Simulation summary

Ba5 Hf4 O13 in I4/mmm, No. 139 / DFT (PBEsol) (remark: its symmetry isn't settled) / static dielectric constant ε0 (at 0 K) 38.2